{"formula": "(111)-oriented TiN terminated by a full monolayer of NH instead of the next plane of nitrogen", "case": "reaction N-H* + MoOCl4 → N-MoCl4(OH)*, 0.93 nm² cell, gas at 10 Pa", "xc": "transition-state theory on r²SCAN+rVV10", "remark": "this method missed its lab check on sticking probabilities; crowded by its periodic images; the adsorbed molecule is an ion; the product can fall back, so it assumes a further step that takes 1 s", "log10 of the net rate per site in s⁻¹, ignoring competing reactions (150 °C)": -15.0, "log10 of the net rate per site in s⁻¹, ignoring competing reactions (250 °C)": -12.2, "log10 of the net rate per site in s⁻¹, ignoring competing reactions (350 °C)": -10.4, "log10 of the net rate per site in s⁻¹, ignoring competing reactions (450 °C)": -9.0}
{"formula": "amorphous Si2N2O slab bearing NH2 (1.7 nm⁻²), OH (3.4 nm⁻²) and NH (3.4 nm⁻²)", "case": "reaction N-H* + Ru(EtCp)2 → N-Ru(EtCp)* + EtCpH (Ru(EtCp)2 = bis(ethylcyclopentadienyl)ruthenium) at a full inhibitor layer of (dimethylamino)trimethylsilane (bound by SiMe3(NMe2) + H* → SiC3H9* + C2H7N; 2.5 per nm²), less one molecule per cell,, 1.18 nm² cell, gas at 10 Pa", "xc": "transition-state theory on r²SCAN+rVV10", "remark": "not checked against measurements; its edge-sharing tetrahedra may be unusually reactive; one patch of a glass that a learned potential made; the slab has a lower form; with estimated vibrations", "log10 of the net rate per site in s⁻¹, ignoring competing reactions (150 °C)": -25.8, "log10 of the net rate per site in s⁻¹, ignoring competing reactions (250 °C)": -21.1, "log10 of the net rate per site in s⁻¹, ignoring competing reactions (350 °C)": -18.0}